Al2SeS [P-3m1], sheet, 2 layers by RPBE+D3 → electron affinity (EA) 3.89 eV
tiemannite (HgSe), (110) facet, 4.3 Å thin film by SCAN → E_vac − E_VBM 5.52 eV; vs lab value: HgSe (F-43m): ionisation energy = 5.8 eV (photoelectric threshold)
Ag2CO3 [P21/m], neutral Ag vacancy, 36-atom cell, from the pure elements by r2SCAN (remark: doubtful: it includes the strain energy of another functional's geometry) → E_f 0.39 eV
HfNbSe4, Br substituting for Se (next to 1 Hf and 2 Nb) in a sheet, 4.17% Br by PBE (remark: doubtful: the cells may differ in a second way, such as a distortion that only some of them made, so their differences needn't come from the stated change) → work function 5.21 eV
polar orthorhombic HfO2 [Pca2_1], (100) facet, 7.8 Å thin film by PBEsol → electron affinity (EA) 3.10 eV; vs lab value: HfO2 (phase not stated): electron affinity = 2.7 eV
zinc-blende BeS [F-43m], (110) facet, 10.3 Å thin film by SCAN → E_vac − E_VBM 6.80 eV
PtS2 [P-3m1], 2D slab, 2-layer by PBE+D3(BJ) → electron effective mass m* 0.37 m_e
Nb2CO [P-6m2] by PBE → lowest Γ-point phonon frequency excluding acoustic modes (imaginary reported as negative) 187.1 cm⁻¹
Sn2GeSe6 [P-31m], 2D slab, 2-layer by HSE06@PBE → computed band-gap energy 0.88 eV
ordered AlP0.25As0.5Sb0.25 [Pmm2], Sb_P (q = 0), 32-atom supercell, referenced to the pure elements by revPBE+D3(BJ) (remark: doubtful: it includes the strain energy of another functional's geometry) → E_f 1.02 eV
alpha-AlAgO2, (11-20) facet, 4.3 Å thin film by SevenNet-l3i5 (machine-learned potential) → surface energy γ 1.17 J m⁻²
tetragonal LaOCl [P4/nmm], (100) facet, 4.1 Å thin film by HSE06@PBE (remark: doubtful) → electron affinity (EA) 1.05 eV
Pd4GeSi [P-6], neutral Ge-on-Si antisite (site 2 of 2), 36-atom cell by PBEsol → mean radial displacement of the defect's first coordination shell (positive outward) 0.044 Å, maximum host-atom displacement Δr_max 0.056 Å
Fe2PtNi [Pmmm], (110) surface, 8.5 Å film by PBEsol → work function 5.12 eV
ordered Si0.5Ge0.2Sn0.3 [Cm], Sb_Si (site 5 of 5), Sb doping level: 20% by PBEsol → lattice parameter a 21.54 Å, cell parameter along the b axis 4.291 Å, lattice constant c 5.835 Å, doped-site bond distance d_avg, averaged over the 4 nearest neighbours 2.671 Å, relative variation of the volume per atom 7.568 %
1T-NbS2 [P-3m1], V_S (q = 0), +1% biaxial (0001) strain, 27-atom supercell, Nb-rich conditions by r²SCAN+rVV10 (remark: doubtful: it includes the strain energy of another functional's geometry) → E_f 0.18 eV
Al8C3SiGe2 [Cm] by PBE → average distance from Si to its 4 nearest neighbors 2.502 Å, average distance from Ge to its 4 nearest neighbors 2.584 Å
TiZrVN3 [P3m1], C_N (next to 3 Ti and 3 V), 1/12 substitution by PBEsol → lattice parameter a 3.046 Å, lattice constant c 7.388 Å, doped-site bond distance d_avg, averaged over the 6 nearest neighbours 2.057 Å, relative variation of the volume per atom 0.538 %
KI [Fm-3m], (001) surface, 17.5 Å film by PBEsol → E_vac − E_VBM 5.72 eV; vs lab value: KI (Fm-3m): ionisation energy = 7 eV (approximate intrinsic photoelectric threshold, photoemission threshold)
ordered In0.5Ga0.5Se [R3m], 2D slab, 1-layer-thick film by SCAN (remark: doubtful) → E_vac − E_VBM 6.08 eV
rutile SnO2 [P4_2/mnm], (100) facet, 4.8 Å thin film by PBEsol → electron affinity (EA) 6.25 eV; vs lab value: SnO2 (P42/mnm): electron affinity = 4.8 eV
ordered Cd0.5Hg0.5Te [P-4m2] by PBEsol → cell volume per atom 34.6 Å^3/atom
MgBe2Pb2S5 [C2/m], (100) facet, 6.4 Å thin film by PBE → E_vac − E_VBM 5.36 eV
Be3Ga [P-6m2], neutral Be-on-Ga antisite, 48-atom cell, Be-rich by r2SCAN (remark: doubtful: it includes the strain energy of another functional's geometry) → E_f 0.61 eV